Calculated properties

formula & symmetry & case & theory & density of states N(E) averaged over approximately E$_{F}$ ± 0.4 eV [states/eV per atom] \\
\hline
BaZnIn$_{6}$ & P4/mmm & neutral Ba self-interstitial (Ba$_{i}$), supercell size: 32 atoms & LDA & 0.361 \\
Ta$_{4}$Rh$_{3}$ & P6/mmm & neutral Ta antisite on the Rh site (Ta$_{Rh}$), supercell size: 28 atoms & HSE & 0.593 \\